formula	system	theory	remark	result
otherwise H-terminated Si(001)-2×1	band of the symmetric Si-H stretch of SiH3 bonded to Ge (one mode per cell) at the reacting site after the step SiH3CH3(g) → SiH3* + CH3* (at neighbouring atoms of two dimers in one row (bare Ge and bare Ge)), 2.4 nm² supercell	rev-vdW-DF2	the product may have lower forms	mean bond distance of the stretching bonds 1.496 Å
(0001)-oriented β-Si3N4 with 6.0 NH2 and 6.0 NH surface species per nm²	band of the symmetric N-H stretch of weakly hydrogen-bonded NH2 bonded to Si (one mode per cell) at the reacting site after the step N-H* + HfCp(NMe2)3 → N-Hf(C5H5)(NMe2)2* + HNMe2, 1.5 nm² supercell	DFT-PBEsol	the product may have lower forms	mean bond distance of the stretching bonds 1.022 Å
Q³ α-cristobalite SiO2(101) surface (4.9 SiOH nm⁻²)	band of the Si-O stretch of O bonded to Hf and Si (mixed with the Hf-O stretch of O bonded to Hf and Si; one mode per cell) at the reacting site before the step Hf-O-H* + SiCl4 → Hf-O-SiCl3* + HCl (earlier: HfCl4 binds at O-H and loses Cl as HCl, then H2O replaces the grafted group's Cl with OH, releasing HCl (three times)), 1.6 nm² supercell	r2SCAN+rVV10	-	mean bond distance of the stretching bonds 1.608 Å; Cartesian IFC between the bonded atoms in the bond direction 26.6 eV/Å²; relative contribution of the named vibration to the band 50 %